β-Al0.25Ga1.75O3/β-Ga2O3 on β-Al0.5Ga1.5O3(−201) / a dielectric-dependent hybrid+SOC / ΔEc (β-Ga2O3 relative to β-Al0.25Ga1.75O3) -0.179 eV / calculated band gap Eg of β-Al0.25Ga1.75O3 5.361 eV / calculated band gap Eg of β-Ga2O3 5.163 eV